Simulation summary

Within DFT-PBEsol, Ta₅WN₆ in P-6 is found to have an E_form of -1.13 eV per atom. Within MACE-MPA-0 (machine-learned potential), TaCoGe in P4/nmm is found to have a polycrystalline shear modulus in the Voigt-Reuss-Hill approximation of 62.47 GPa, an isotropic Young's modulus in the Voigt–Reuss–Hill (VRH) scheme of 169.4 GPa, an elastic modulus C11 of 245.3 GPa, an elastic modulus C12 of 140.1 GPa, an elastic modulus C13 of 166.9 GPa and an elastic modulus C33 of 388.2 GPa. Within DFT (LDA), FrCs2TaO4 in I-42m is found to have an E_form of -2.45 eV per atom. CoIrGe₂Si₂ in R-3m was studied in DFT (LDA), where its near-Fermi-level density of states (DOS, window half-width ≈ 0.2 eV) equals 0.383 states/eV per atom. Al5AsSb4 in R3m was studied in DFT-PBEsol, where its E_form equals -0.16 eV per atom. Si₂Ge₃C in Imm2 (+0.5% (001) biaxial strain) was studied in MS-B86bl, where its mean atomic volume equals 18.1 Å³ per atom. LiGaSeS in I2₁2₁2₁ (-0.75% (001) biaxial strain) was studied in DFT-PBEsol, where its static dielectric constant equals 8.3. Within DFT-PBEsol, PtPd₂ in P-3m1 (+2% (0001) biaxial strain) is found to have a near-Fermi-level density of states (DOS, window half-width ≈ 0.2 eV) of 1.919 states/eV per atom, a Fermi-surface average of v_F of 3.076 10⁵ m/s, an E(ε) − E(0) of 11.92 meV atom⁻¹ and a mean in-plane stress (negative in compression) of 6.371 GPa.